Computed values

Calculations on adsorbed SiCl on the (110) surface of molybdenum (lateral cell area: 1.12 nm²) with rev-vdW-DF2 yield an eΦ at an adsorbate coverage of 3.6 per nm² of 5.65 eV, a mean Bader partial charge summed over each adsorbate, at 3.6 adsorbates per square nanometer of -0.32 e, an eΦ at an adsorbate coverage of 5.3 per nm² of 5.47 eV, a mean Bader partial charge summed over each adsorbate, at 5.3 adsorbates per square nanometer of -0.23 e, an eΦ at an adsorbate coverage of 7.1 per nm² of 5.35 eV and a mean Bader partial charge summed over each adsorbate, at 7.1 adsorbates per square nanometer of -0.20 e. With r²SCAN+rVV10, we obtain for initially bare Cu(110), after adsorbing 2.8 Cl per nm² (0.72 nm² cell) (remark: this method missed its lab check on level shifts) a work function of 5.36 eV and a work function change upon surface modification of 0.82 eV. Calculations on an adlayer of RuCp on Ru(10-15) (lateral cell area: 1.69 nm²) with rev-vdW-DF2 yield an eΦ at an adsorbate coverage of 4.1 per nm² of 3.65 eV and a mean Bader partial charge summed over each adsorbate, at 4.1 adsorbates per square nanometer of -0.11 e.